First-principles data

Crystal  Space group  Method  Result
MnFe3Al2  Cmmm  r2SCAN  magnetisation μ_0M 1.57 T; electron spin polarisation at ε_F -18 %
SrV6O11  Cc  r2SCAN+U  magnetisation μ_0M 0.37 T